C14H28CuN2O12S2 [P-1] was studied in r²SCAN+rVV10, where its stiffness matrix element C11 equals 37.3 GPa, its stiffness matrix element C12 equals 17.3 GPa, its stiffness matrix element C13 equals 9.1 GPa, its stiffness matrix element C22 equals 30.3 GPa, its stiffness matrix element C23 equals 15.3 GPa and its stiffness matrix element C33 equals 25.9 GPa.
Within r²SCAN+rVV10, WP4O13 [P-1] is found to have a me* along a of 0.81 mₑ.